compound & symmetry & system & functional & tensile surface stress averaged over directions [N/m] \\
\hline
L12 ZrRh3 & Pm-3m & (111) surface, ending in ZrRh3 over ZrRh3 & DFT-r2SCAN & 1.7 \\
HgCd4O5 & I4/m & (310) surface, ending in HgCd4O5 over HgCd4O5 & DFT-r2SCAN & 2.4 \\
cubic Sr$_{2}$OsH$_{6}$ & Fm$\bar{3}$m, cubic & (111) face, Sr termination above 3 H & DFT-r2SCAN & 1.1 \\
cubic RhBe & Pm$\bar{3}$m, cubic & (110) face, RhBe termination above RhBe & DFT-r2SCAN & 2.6 \\
Cu3Si & I4/mmm & (101) surface, ending in half a plane of Si over Cu & DFT-r2SCAN & 0.5 \\
AgMgVO4 & Pnma & (100) surface, ending in half a plane of Mg over 3 O & DFT-r2SCAN & -0.6 \\
monoclinic PbTi$_{3}$O$_{7}$ & P2$_{1}$/m, monoclinic & (001) face, O termination above O and Ti & DFT-r2SCAN & 3.5 \\
monoclinic Ca$_{3}$Ru$_{2}$O$_{7}$ (bilayer calcium ruthenate) & P2/c, monoclinic & (100) face, O termination above Ca & DFT-r2SCAN & -0.2 \\
monoclinic Sr$_{6}$Cr$_{2}$RuO$_{12}$ & C2/m, monoclinic & (100) face, a half-occupied layer of O termination above SrO & DFT-r2SCAN & -1.2 \\
tetragonal MoNi$_{4}$ & I4/m, tetragonal & (101) face, Ni termination above Ni and Mo & DFT-r2SCAN & 2.1 \\
orthorhombic Sc$_{4}$Sb$_{3}$Se & Cmmm, orthorhombic & (201) face, Sc$_{4}$Sb$_{3}$Se termination above Sc$_{4}$Sb$_{3}$Se & DFT-r2SCAN & 1.5 \\
V5Sb4 & I4/m & (310) surface, ending in Sb over V, Sb and V & DFT-r2SCAN & 0.8 \\
C15 YIr$_{2}$ & Fd$\bar{3}$m, cubic & (111) face, a half-occupied layer of Ir termination above Y & DFT-r2SCAN & 3.3 \\
monoclinic Y$_{6}$PtS$_{5}$ & C2/m, monoclinic & (131) face, Y$_{6}$PtS$_{5}$ termination above Y$_{6}$PtS$_{5}$ & DFT-r2SCAN & 1.7 \\
hexagonal NdZnSn & P6$_{3}$/mmc, hexagonal & (10$\bar{1}$4) face, Zn termination above Sn & DFT-r2SCAN & 1.0 \\
Co13Ir2 & P-1 & (11-2) surface, ending in Co13Ir2 over Co13Ir2 & DFT-r2SCAN & 3.2 \\
triclinic Ag$_{2}$BiS$_{3}$ & P$\bar{1}$, triclinic & ($\bar{1}$11) face, AgBi termination above 2 S & DFT-r2SCAN & 0.3 \\
Mg3HgSe4 & Pmn21 & (110) surface, ending in HgSe over MgSe & r2SCAN+rVV10 & 0.0 \\
rhombohedral Ta$_{7}$Fe$_{6}$ & R$\bar{3}$m, rhombohedral & (01$\bar{1}$2) face, a half-occupied layer of Ta termination above Ta and Fe & DFT-r2SCAN & 3.2 \\
orthorhombic Pt$_{2}$Al & Pnma, orthorhombic & (210) face, PtAl termination above Pt & DFT-r2SCAN & 3.7 \\
monoclinic TaNbC & C2/m, monoclinic & (20$\bar{1}$) face, Nb termination above C & DFT-r2SCAN & 2.8 \\
CoIr & I41/amd & (101) surface, ending in Co over Ir & DFT-r2SCAN & 0.2 \\
trigonal Sr$_{3}$Cu$_{2}$Zn$_{2}$As$_{4}$ & P$\bar{3}$m1, trigonal & (10$\bar{1}$1) face, Sr (out of SrAs) termination above Cu, As (out of SrAs) and As & DFT-r2SCAN & -0.3 \\
tetragonal MgZr$_{2}$Ti & P4/mmm, tetragonal & (101) face, a half-occupied layer of Ti termination above Zr & DFT-r2SCAN & 1.7 \\